First-principles data

| Formula | Space group | System | Method | ¹⁷O Fermi contact term [MHz] | ¹⁷O anisotropic HFCC A_aniso (A∥ = A_iso + 2A_aniso) [MHz] | eQV_zz/h at the ¹⁷O nucleus [MHz] | net unpaired spin inside the atomic Voronoi polyhedron [electrons] |
|---|---|---|---|---|---|---|---|
| magnesium oxide MgO | Fm-3m, cubic | nitrogen atom occupying an oxygen lattice site complexed with a missing oxygen atom, charge 0, spin 1/2, about C2v symmetry, nucleus: O with 6 Mg at 2.08 to 2.14 Å, 2.08 Å from the atom with the most spin, mean of 2 alike | DD-PBE0 on HSE06 geometries | -14.7 | -2.83 | -0.56 | 0.018 |